Computed values

Rb5K2Ag8V5O20 (space group C2, monoclinic) by r²SCAN+rVV10 (remark: or more) → maximum directional electron effective mass 50 m0, effective hole mass mh* along the direction of largest mass 50 m0